CdPb4Se3Te2 (Cm, monoclinic) by MGGAC => me* 0.26 m_e